First-principles data

DFT-HSE06 run on MgHg3Te4 (R3m), (11-20) surface, 9.2 Å film (remark: doubtful: it includes the strain energy of another functional's geometry) finished: E_surf = 0.18 J/m2
r2SCAN+SOC run on cubic CaLaZnIn (F-43m, no. 216), Cd_In, 1 in 8 finished: D(E) averaged from about 0.4 eV below to about 0.4 eV above EF = 0.533 states/eV per atom